Calculated properties

When Mo substituting for Hf in D023 HfAl3 (I4/mmm) (1 in 10) is calculated with MACE-MPA-0 (machine-learned potential), the substitutional energy is 0.91 eV. We ran DFT-LDA on a sheet of orthorhombic GeSe (3 ML) and found that its hole effective mass (harmonic mean over directions) is 0.291 mₑ. When the neutral aluminum self-interstitial in monoclinic In$_{4}$AlAs$_{2}$Sb$_{3}$ (Cm, No. 8) (vs. pure elements, 30 atoms/cell) is calculated with SevenNet-0 (machine-learned potential), the formation energy E$_{f}$ is 1.37 eV. When a (110) film of SnSeS (around 8 Å thick, {100} surface in the parent cubic setting, substitutional O on the outermost S sites) is calculated with DFT (PBEsol), the CBM depth below vacuum is 5.23 eV. We ran PBE+D3(BJ) on a neutral vacant zirconium site in trigonal ZrTiS$_{4}$ (P-3m1, No. 164) (24-atom supercell) and found that its average nearest-neighbor outward relaxation at the defect site is -0.045 Å and its largest atomic shift in the host crystal is 0.047 Å. We ran rSCAN on a sheet of monoclinic YCl$_{3}$ (C2/m, No. 12) (1 layer thick) and found that its ionisation energy is 8.80 eV. When trigonal InGa$_{4}$AlP$_{6}$ (P3m1, No. 156) is calculated with hybrid DFT (HSE06), the theoretical widest gap in the density of states around E$_{F}$ is 1.850 eV and the theoretical energy separation between the highest filled and lowest empty states is 1.850 eV. We ran DFT (r2SCAN) on the δ′-LiAl$_{3}$(111) surface (Pm-3m, No. 221) (11.6-Å-thick slab) and found that its vacuum work function is 4.02 eV. Measurements on Co2FeAl (Fm-3m) find a saturation moment per atom of 1.3 μB (Heusler, polycrystal, 4.2 K, SQUID magnetometry). We ran WC on Co2FeAl (Fm-3m) and found that its magnetic moment per atom is 1.24 μ_B/atom. When a substitutional chlorine impurity at the carbon site (site 2 of 3) in rhombohedral ZrTa$_{4}$C$_{5}$ (R-3m, No. 166) (sublattice concentration 1/20) is calculated with rev-vdW-DF2 (remark: doubtful: it includes the strain energy of another functional's geometry), the substitutional energy is 2.25 eV. We ran PET-OMat-S (machine-learned potential) on the CaC$_{2}$-II(010) surface (C2/c, No. 15) (8.2-Å-thick slab) and found that its surface energy per unit area is 0.86 J m⁻². When the tetragonal Ni$_{3}$Fe(100) surface (I4/mmm, No. 139) (3.5-Å-thick slab) is calculated with EAM (force field), the surface energy per unit area is 1.82 J m⁻².